{"formula": "Rb2K2Sr3CaBi4", "sg": "Fmm2", "case": "on the lattice of Rb2K2Sr3CaSb4", "xc": "DFT-PBEsol", "remark": "doubtful", "static dielectric constant ε0": 14.0}
{"formula": "tetragonal RhAl7", "sg": "P4/mmm", "xc": "hybrid DFT (HSE06)", "density of electronic states g(E) within roughly 0.2 eV on either side of the Fermi level [states/eV per atom]": 0.292}